* CsRbAg2H4 [I-4]: DFT-r2SCAN mass density 4.90 g/cm^3, energy relative to the most stable decomposition products 13 meV atom⁻¹, E_coh 2.18 eV/atom
* Y12Co6Pb [Im-3]: DFT-r2SCAN maximum local moment m_max 0.96 μ_B, μ0M 0.01 T, magnitude of the spin polarisation P at the Fermi energy 3 %, energy of the lowest non-ferromagnetic order relative to the ferromagnetic state 23 meV per magnetic atom
* Zn2AlAsTe2 [P3m1]: r2SCAN+rVV10 shear modulus 31 GPa, Young's modulus 78 GPa
* K2BaO2 [Cc]: DFT-HSE06 theoretical band gap Eg 3.16 eV
* Li2EuN2 [P-3m1]: DFT-r2SCAN maximum local moment m_max 6.03 μ_B, μ0M 0.99 T, magnitude of the spin polarisation P at the Fermi energy 100 %, energy of the lowest non-ferromagnetic order relative to the ferromagnetic state 13 meV per magnetic atom
* Ni4As5Se3 [R3]: DFT-r2SCAN bulk elastic modulus 113 GPa
* Ba2ThSe6 [I4_1/amd], nonmagnetic calculation: r2SCAN+rVV10 average volume per atom 29.7 A^3/atom
* Cr3VN4 [P-6m2]: DFT-PBE average volume per atom 8.2 A^3/atom